Calculated properties

gaseous C4F10, name: decafluorobutane by binary-encounter-Bethe (BEB) theory on G0W0 levels//ωB97X-D3(BJ) (remark: not checked against measurements) => total electron-impact ionization cross section at 15 eV 0.0523 Å², total electron-impact ionization cross section at 20 eV 1.41 Å², total electron-impact ionization cross section at 30 eV 6.25 Å², total electron-impact ionization cross section at 50 eV 12.3 Å², total electron-impact ionization cross section at 70 eV 15.2 Å², total electron-impact ionization cross section at 100 eV 16.7 Å²
gaseous HCN, name: hydrogen cyanide by binary-encounter-Bethe (BEB) theory on G0W0 levels//ωB97X-D3(BJ) (remark: not checked against measurements) => total electron-impact ionization cross section at 15 eV 0.172 Å², total electron-impact ionization cross section at 20 eV 0.922 Å², total electron-impact ionization cross section at 30 eV 2.12 Å², total electron-impact ionization cross section at 50 eV 3.26 Å², total electron-impact ionization cross section at 70 eV 3.58 Å², total electron-impact ionization cross section at 100 eV 3.59 Å²